DFT results

one F atom replacing one O atom in a-InGaZnO4 at a reduced density of 5.53 g/cm³, first shell of the O site before the defect is introduced: Ga at 1.87 Å, In at 2.11, 2.24 and 2.42 Å / HSE (remark: a learned potential made the glass; not checked against measurements; one site in one model; includes a lasting rearrangement of the glass) / Fermi level, counted upwards from the conduction band minimum, at which the ion takes two electrons and parts into a neutral O vacancy and a distant ion (charge +1) 0.50 eV
O-site F dopant in amorphous InGaZnO (In/Ga/Zn = 1/2/1), O site, pre-defect nearest-neighbor distances 1.84 Å (Ga), 1.93 Å (Ga), 2.10 Å (In), 2.30 Å (Zn) / r²SCAN (remark: a learned potential made the glass; not checked against measurements; one site in one model) / Fermi level, counted upwards from the conduction band minimum, at which the ion takes two electrons and parts into a neutral O vacancy and a distant ion (charge +1) 0.49 eV